crystal & space group & case & theory & degree of anharmonicity σ at 300 K from SCPH with a machine-learning interatomic potential, neglecting zero-point vibrations \\
\hline
Y2Ti3O9 & Cc & temperature: 300 & PET-MAD, anharmonic (SCPH), on a structure that the potential relaxed and DFT didn't & 0.24 \\
AgPr3Cu2Cl12 & P-6 & temperature: 300 & PET-OMat, anharmonic (SCPH), on a structure that the potential relaxed and DFT didn't & 0.35 \\